* SiHOCH(CH2N(CH3)2)(CH3) adsorbed on Cu(111): rev-vdW-DF2 (remark: this method missed its lab check) formation energy with gas-phase CH$_4$, NH$_3$, H$_2$O, SiH$_4$ and H$_2$ molecules as reference 2.86 eV